First-principles data

At the r2SCAN+rVV10 with HSE06 band edges level, a trigonal CaMg2Sb2(0001)/rhombohedral GaF3(0001) heterostructure shows a ΔEv (CaMg2Sb2 relative to GaF3) of 7.21 eV and a ΔEc (CaMg2Sb2 relative to GaF3) of 0.621 eV.

At the r2SCAN+rVV10 with HSE06 band edges level, a rhombohedral NaTmS2(0001)/hexagonal ZnO(0001)A heterostructure (remark: 4f levels left out) shows a ΔEv (NaTmS2 relative to ZnO) of 0.299 eV and a ΔEc (NaTmS2 relative to ZnO) of 0.945 eV.

At the r2SCAN+rVV10 with HSE06 band edges level, a cubic BeS(110)/orthorhombic Ca3AsN(100) heterostructure shows a ΔEv (BeS relative to Ca3AsN) of -3.63 eV and a ΔEc (BeS relative to Ca3AsN) of -1.18 eV.

At the r2SCAN+rVV10 with HSE06 band edges level, a rhombohedral KPrTe2(0001)/hexagonal MoTe2(0001) heterostructure (remark: 4f levels left out) shows a ΔEv (KPrTe2 relative to MoTe2) of 1.18 eV and a ΔEc (KPrTe2 relative to MoTe2) of 1.57 eV.

At the r2SCAN+rVV10 with HSE06 band edges level, a cubic GaAs(100)/rhombohedral CuAlO2(01-12) heterostructure, lattice match 2 shows a ΔEv (GaAs relative to CuAlO2) of 1.62 eV and a ΔEc (GaAs relative to CuAlO2) of -0.568 eV.

According to r2SCAN+rVV10 with HSE06 band edges, a tetragonal CaO2(001)/antifluorite Na2Te(110) heterostructure has a ΔEv (CaO2 relative to Na2Te) of -1.55 eV and a ΔEc (CaO2 relative to Na2Te) of 0.843 eV.

According to r2SCAN+rVV10 with HSE06 band edges, a TiSi2-type RuAl2(111)/orthorhombic Ca2Ge(100) heterostructure, lattice match 3 has a ΔEv (RuAl2 relative to Ca2Ge) of 0.638 eV and a ΔEc (RuAl2 relative to Ca2Ge) of 0.537 eV.

At the r2SCAN+rVV10 with HSE06 band edges level, a palmierite-type Ba3V2O8(0001)/perovskite SrBiO3(011) heterostructure shows a ΔEv (Ba3V2O8 relative to SrBiO3) of -2.35 eV and a ΔEc (Ba3V2O8 relative to SrBiO3) of 1.91 eV.